Simulation summary

Within hybrid DFT (HSE06), tetragonal Ba$_2$H$_2$Se (space group I4/mmm, No. 139) is found to have a computed E$_{gap}$ of 3.0 eV.